DFT-r2SCAN predicts that HfZrMoCu in #216 has a mean Bader charge (Hf) of 1.15 e, a mean Bader charge (Zr) of 1.23 e, a mean Bader charge (Mo) of -1.44 e and a mean Bader charge (Cu) of -0.95 e.

DFT-r2SCAN gives Mn4Pd3Au8 in #123 a mean Bader charge (Mn) of 1.05 e, a mean Bader charge (Pd) of -0.25 e and a mean Bader charge (Au) of -0.43 e.

DFT-r2SCAN predicts that Co4GaS8 in #216 has a mean Bader charge (Co) of 0.80 e, a mean Bader charge (Ga) of 1.27 e and a mean Bader charge (S) of -0.56 e.

r2SCAN+rVV10 predicts that BaSr2InO in #123 has a mean Bader charge (Ba) of 1.10 e, a mean Bader charge (Sr) of 1.30 e, a mean Bader charge (In) of -2.16 e and a mean Bader charge (O) of -1.54 e.

r2SCAN+rVV10 gives Hg3GeTe2F6 in #164 a mean Bader charge (Hg) of 0.40 e, a mean Bader charge (Ge) of 2.79 e, a mean Bader charge (Te) of 0.31 e and a mean Bader charge (F) of -0.77 e.

r2SCAN+rVV10 gives Rb2ScPuSe4 in P2/m a mean Bader charge (Rb) of 0.78 e, a mean Bader charge (Sc) of 1.83 e, a mean Bader charge (Pu) of 1.73 e and a mean Bader charge (Se) of -1.28 e.

DFT-r2SCAN gives Hf2Nb3Si4 in #14 a mean Bader charge (Hf) of 1.48 e, a mean Bader charge (Nb) of 0.78 e and a mean Bader charge (Si) of -1.32 e.

DFT-r2SCAN gives CrAsTe in P213 a mean Bader charge (Cr) of 1.01 e, a mean Bader charge (As) of -0.62 e and a mean Bader charge (Te) of -0.39 e.

r2SCAN+rVV10 gives C16H14O6 in #2 a mean Bader charge (C) of 0.34 e, a mean Bader charge (H) of 0.11 e and a mean Bader charge (O) of -1.16 e.

DFT-r2SCAN gives TiAg4 in #87 a mean Bader charge (Ti) of 1.36 e and a mean Bader charge (Ag) of -0.34 e.

r2SCAN+U predicts that CuMn2Fe3(PO4)6 in #1 has a mean Bader charge (Cu) of 1.56 e, a mean Bader charge (Mn) of 1.94 e, a mean Bader charge (Fe) of 2.04 e, a mean Bader charge (P) of 3.90 e and a mean Bader charge (O) of -1.46 e.

DFT-r2SCAN predicts that Ca3NiCu in #11 has a mean Bader charge (Ca) of 1.21 e, a mean Bader charge (Ni) of -1.45 e and a mean Bader charge (Cu) of -2.19 e.

DFT-r2SCAN predicts that ZrPd6Sb in P4/mmm has a mean Bader charge (Zr) of 1.82 e, a mean Bader charge (Pd) of -0.39 e and a mean Bader charge (Sb) of 0.54 e.

r2SCAN+rVV10 gives BaYbPBr in #160 a mean Bader charge (Ba) of 1.30 e, a mean Bader charge (Yb) of 1.49 e, a mean Bader charge (P) of -1.91 e and a mean Bader charge (Br) of -0.88 e.

DFT-r2SCAN predicts that SrPd3Ga2 in #191 has a mean Bader charge (Sr) of 1.41 e, a mean Bader charge (Pd) of -0.67 e and a mean Bader charge (Ga) of 0.29 e.

r2SCAN+rVV10 gives SnNS in #14 a mean Bader charge (Sn) of 1.07 e, a mean Bader charge (N) of -0.03 e and a mean Bader charge (S) of -1.04 e.